Crystal	Symmetry	Functional	Elastic constant C44 [GPa]	Poisson's ratio (Hill average)	Vickers hardness (empirical estimate) [GPa]	Longitudinal speed of sound in a polycrystal [km/s]	Transverse speed of sound in a polycrystal [km/s]	Elastic Debye temperature [K]
In2GaP2Sb	I-4m2	PBEsol	33.37	0.299	4.223	4.372	2.343	262.1